Computed values

Compound	Symmetry	System	Functional	Volume per atom [Å³/atom]
orthorhombic ordered Sn0.5Ge0.5	Amm2, #38	-0.5% uniaxial strain parallel to [100]	r²SCAN	23.2
V2IrNi2Si4	P3m1	-	PBEsol	14.1
cubic Mn2Co21B6	Fm-3m, #225	-0.75% equibiaxial strain in (001)	PBEsol	9.3
hexagonal MnFe	P-6m2, #187	P-6m2 site ordering, fraction of unlike pairs = 56%	PBEsol	10.2